Simulation summary

We ran TM on Ni₂Ag₃ in R3̄m, rhombohedral and found that its magnetic moment is 0.12 μB per atom. We ran r2SCAN+rVV10 on BaMnGe in P4/nmm, tetragonal (biaxially strained by -1% in the (100) plane) and found that its magnetic moment is 1.34 μB per atom.